* Ga₄Sb₃As (211) [I4̄2m]: r2SCAN surface energy σ 0.65 J/m^2
* Cu₈Mg₄Ge₄AsTe₁₅ (100) [Cm]: r2SCAN surface energy σ 0.35 J/m^2
* Nb₂S₃ (101̄) [P2₁/m]: r2SCAN surface energy σ 0.24 J/m^2
* Fe₁₅O₁₆ (001) [P1]: r2SCAN (remark: may be polar) surface energy σ 0.82 J/m^2
* Sm₂Co₅Ga₂ (011̄5) [R3̄m]: r2SCAN surface energy σ 1.61 J/m^2
* ScIrAl (001) [Pnma]: r2SCAN surface energy σ 1.80 J/m^2
* RbSbF₅ (011̄) [P1]: r²SCAN+rVV10 (remark: perhaps lowered by a distortion) surface energy σ 0.25 J/m^2
* Fe₈Co (110) [I4/mmm]: r2SCAN surface energy σ 2.57 J/m^2
* SrPtSn (201) [Pnma]: r2SCAN surface energy σ 0.87 J/m^2
* Tc₃CoRu₉ (211̄) [Pm]: r2SCAN surface energy σ 2.69 J/m^2
* C₆Te₂F₁₂ (100) [P2₁/c]: r2SCAN surface energy σ 0.03 J/m^2
* LiCu₇Ga₈O₁₆ (100) [P1]: r2SCAN surface energy σ 1.00 J/m^2
* α-Sn (110): r²SCAN+rVV10 surface energy σ 0.83 J/m^2; vs observed: Sn (I41/amd): mean surface energy 0.68 J/m² (solid at melting point)
* NaGdBr₄ (110) [P2/c]: r²SCAN+rVV10 surface energy σ 0.25 J/m^2
* BeHgGe2P4 [I-4], (103) surface: r2SCAN (remark: may be polar) surface energy σ 0.82 J/m^2
* Cd₂Si₂BiP₃ (101̄) [C2]: r²SCAN+rVV10 surface energy σ 0.75 J/m^2